Compound & Case & Theory & Remark & Transition level above valence band of amorphous InGa3Zn2O8 (+5/+3) [eV] \\
\hline
N_O near the a-Al2O3/a-InGa3Zn2O8 interface & 6.3 Å into the amorphous InGa3Zn2O8 from interface 1, at a site bonded to 1 Ga + 2 In + 1 Zn & HISS & one site in one model; includes a wider rearrangement of the stack; not converged with the cell's size; an unsure charge correction; the same calculation in HSE06 missed its lab check & 2.72 \\